{"formula": "Ag3Rb2KSb2", "sg": "R-3m", "xc": "WC", "remark": "doubtful: it includes the strain energy of another functional's geometry", "energy of mixing from K3Ag3Sb2 and Rb3Ag3Sb2 in the R-3m structure [meV/atom]": 16.63}